Calculated properties

| Formula | System | Functional | Remark | Electric quadrupole coupling constant C_Q of the O-17 nucleus [MHz] | Asymmetry η$_Q$ of the quadrupole coupling tensor |
|---|---|---|---|---|---|
| am-InGaZnO$_4$ | O atom (bonded to 1 Ga and 3 Zn; 2.77 Å from the defect) at an O vacancy holding one H (charge +1; as H on metal; the missing O was bonded to 3 In and 1 Zn; nearest metals Zn at 1.9 Å, In at 2.0 Å, In at 2.4 Å, In at 2.4 Å and Ga at 3.5 Å) | DFT (r2SCAN) | such values missed their lab check; a learned potential made the glass | -3.26 | 0.56 |